First-principles data

[r²SCAN+rVV10] 2H-MoS2 (space group P63/mmc), Bi on Mo's site (remark: this charge state isn't settled): distance from the Bi atom to its nearest neighbour, S (charge -1) = 2.61 Å, displacement of the Bi atom from the lattice site (charge -1) = 0.09 Å
[HSE06] 1T-PtS₂ (monolayer, free-standing), defect: Bi adatom (remark: such sites, shapes and spins missed their lab check): distance from the Bi atom to its nearest neighbour, S (charge -1) = 2.42 Å, Bader charge of the Bi atom (charge -1) = 0.95 e